First-principles data

HO–Si(NH)–S–Si–SH dimer configuration under an applied strain of +0.5%
functional: Quantum ESPRESSO (PBE, equivalent core)
oxygen 1s binding-energy shift ΔEB: -0.52 eV
Si 2p binding energy shift of the right atom: 0.96 eV

HO–Si(O)(O)–Si–H dimers
functional: Quantum ESPRESSO (PBE, equivalent core)
oxygen 1s binding-energy shift ΔEB: 0.77 eV
ΔEB(Si 2p) of the left atom: 3.02 eV
Si 2p binding energy shift of the right atom: 0.41 eV

surface with H–Si(O)(O)–O–Si–CCH dimers at an applied strain of −2%
functional: Quantum ESPRESSO (PBE, equivalent core)
oxygen 1s binding-energy shift ΔEB: -0.19 eV
Si 2p binding energy shift of the right atom: 1.66 eV

H–Si–(μ-S)–Si(O)–OH surface dimer
functional: VASP (PBE, initial state)
oxygen 1s binding-energy shift ΔEB: -0.17 eV
ΔEB(Si 2p) of the left atom: 0.22 eV
Si 2p binding energy shift of the right atom: 0.89 eV

HO–Si–NH–Si(O)–NH2 surface dimer under −1% strain
functional: VASP (PBE, half hole)
oxygen 1s binding-energy shift ΔEB: -0.29 eV
nitrogen 1s binding-energy shift ΔEB: 0.14 eV
ΔEB(Si 2p) of the left atom: 1.38 eV
Si 2p binding energy shift of the right atom: 1.70 eV

H2N–Si–O–Si(O)(O)–NH2 surface dimer under +0.5% strain
functional: VASP (PBE, half hole)
oxygen 1s binding-energy shift ΔEB: -0.28 eV
Si 2p binding energy shift of the right atom: 3.71 eV

H–Si–Si(O)(O)–OH dimers
functional: VASP (PBE, initial state)
oxygen 1s binding-energy shift ΔEB: -0.04 eV
ΔEB(Si 2p) of the left atom: -0.08 eV
Si 2p binding energy shift of the right atom: 1.51 eV

H3CO-Si(CH2)-O-Si(O)(O)-F dimer structure at an applied strain of +2%
functional: VASP (PBE, initial state)
oxygen 1s binding-energy shift ΔEB: -0.43 eV
Si 2p binding energy shift of the right atom: 1.91 eV

F–Si–O–Si(NH)–NH2 dimers
functional: Quantum ESPRESSO (PBE, equivalent core)
oxygen 1s binding-energy shift ΔEB: -0.24 eV
ΔEB(Si 2p) of the left atom: 2.17 eV

F–Si(O)(O)–CH2–Si–OH dimers under +0.5% strain
functional: VASP (PBE, half hole)
oxygen 1s binding-energy shift ΔEB: 0.02 eV
Si 2p binding energy shift of the right atom: 1.24 eV

H–Si–O–Si–H dimers
functional: VASP (PBE, half hole)
oxygen 1s binding-energy shift ΔEB: -1.10 eV
ΔEB(Si 2p) of the left atom: 1.08 eV

H3C–Si(O)(O)–O–Si(O)–OH dimers at +0.5% strain
functional: VASP (PBE, initial state)
oxygen 1s binding-energy shift ΔEB: -0.28 eV
Si 2p binding energy shift of the right atom: 0.76 eV